Computed values

Formula & Symmetry & System & Functional & Remark & Result & measured \\
\hline
ordered Si$_{0.5}$Ge$_{0.25}$Sn$_{0.25}$ & P3m1, no. 156 & neutral $\mathrm{Si_{Ge}}$, 36-atom cell, from the pure elements & DFT (PBEsol) & - & defect formation energy 0.04 eV & - \\
TiO$_2$ & P3$_1$21, no. 152 & (10$\bar{1}$1) face, 7.8 Å film & DFT (PBE) & - & ionization potential (IP) 7.87 eV & TiO2 (anatase, I41/amd): ionisation energy = 7.3 eV (valence band maximum relative to vacuum) \\
MgGaN & P4/nmm, no. 129 & neutral $\mathrm{H_{i}}$, 24-atom cell, from the pure elements & DFT (PBEsol) & - & defect formation energy 0.34 eV & - \\
K2OsBr6 & Fm-3m & Se substituting for Br, 1 in 24 & DFT (PBEsol) & - & spin polarization ratio near the Fermi energy -46.71 %; total spin magnetic moment of the cell 4.99 μ_B; largest local magnetic moment (spin contribution) 1.267 μ_B & - \\
Ti$_5$CN$_4$ & R$\bar{3}$m, no. 166 & neutral $\mathrm{Vac_{N}}$ (site 2 of 2), 40-atom cell & DFT (PBE) & - & mean density of states in a window of roughly ±0.4 eV centred on E$_F$ 0.393 states/eV per atom & - \\
Hg8SSeTe6 & Pmm2 & - & MACE-MPA-0+D3(BJ) (machine-learned potential) & - & bulk modulus 38 GPa & - \\
β-Ge$_3$N$_4$ & P6$_3$/m, no. 176 & neutral $\mathrm{Vac_{Ge}}$, 28-atom cell, Ge-rich & DFT (PBE) & - & defect formation energy 8.76 eV & - \\
WMoS$_2$Te$_2$ & P$\bar{6}$m2, no. 187 & neutral $\mathrm{Vac_{S}}$, 24-atom cell & PBE+D3(BJ) & - & mean outward relaxation of the nearest neighbours around the defect -0.018 Å; maximum displacement of a host atom from its unrelaxed position 0.040 Å & - \\
HfSSe & P3m1, no. 156 & neutral $\mathrm{Vac_{Se}}$ (site 1 of 4), 36-atom cell, from the pure elements & MACE-MPA-0 (machine-learned potential) & doubtful: it includes the strain energy of another functional's geometry & defect formation energy 2.61 eV & - \\
ordered ZnSe$_{0.2}$Te$_{0.8}$ & R3m, no. 160 & - & DFT (PBEsol) & - & ΔE$_f$ -0.44 eV atom⁻¹ & - \\
LaYO$_3$ & P3m1, no. 156 & $\mathrm{Zr_{Y}}$, 1 in 6 & DFT (PBEsol) & - & cell length a 3.772 Å; cell parameter along the c axis 5.901 Å; mean distance between the dopant and its 4 nearest neighbours 2.051 Å; ΔV/V (per-atom volumes) -0.793 % & - \\
VW$_2$NbS$_8$ & Pmm2, no. 25 & $\mathrm{As_{S}}$ (next to 2 Nb and 1 W), 12.5% As & DFT (PBE) & - & total spin magnetic moment of the cell 0.000 μ_B & - \\
InCu$_3$O$_2$ & R$\bar{3}$m, no. 166 & (0001) face, 6.5 Å film & DFT (r2SCAN) & - & electron affinity χ 3.76 eV & - \\
KScBr$_4$ & Cmmm, no. 65 & (010) face, 15.9 Å film & DFT (PBE) & - & electron affinity χ 4.40 eV & - \\
Ga3Al2As4Sb & Cm & Pb substituting for Ga (site 3 of 3), 1 in 9 & DFT (PBE) & doubtful: it includes the strain energy of another functional's geometry & substitution energy 1.33 eV & - \\
ZnP2 & - & (001) film, about 14 Å thick, with Sb for the outermost P & DFT (PBEsol) & - & mean nearest-neighbour distance 2.256 Å; distance between the outermost atomic planes 12.74 Å; nearest-neighbour distance from a substitution site to the rest of the slab 2.482 Å & - \\